Calculated properties

Task: estimate the rev-vdW-DF2 result for SiCl2CH2CHCH2 on Si-terminated MnP-type RhSi(011), axes b < a < c (remark: some starts fell apart, so it may be short-lived).
Answer: net Bader charge on the adsorbate -0.66 e, work function change on adsorption (one adsorbate per 1.58 nm²) -0.21 eV and highest harmonic wavenumber of the adsorbate 3055 cm-1

Task: estimate the r²SCAN+rVV10 result for CF adsorbed on bare Ru(0001) (coverage 0.99 per nm², intact).
Answer: net Bader charge on the adsorbate -0.54 e, work function change on adsorption 0.14 eV and magnitude of the adsorbate's Hirshfeld spin moment 0.00 μB

Task: estimate the rev-vdW-DF2 result for SiCH3* on Si-terminated CoSi2(111).
Answer: net Bader charge on the adsorbate 0.34 e, work function change on adsorption (one adsorbate per 1.12 nm²) -0.49 eV and highest harmonic wavenumber of the adsorbate 3034 cm-1

Task: estimate the r²SCAN+rVV10 result for AlCl3 on bare TiO2 anatase (001) (non-dissociative adsorption, θ = 0.78 nm⁻²) (remark: partly dissociated, with a bond stretched by over 18%; the real surface's reconstruction is left out; a bond of the surface opens).
Answer: net Bader charge on the adsorbate 0.38 e and vacuum level shift on adsorption 1.30 eV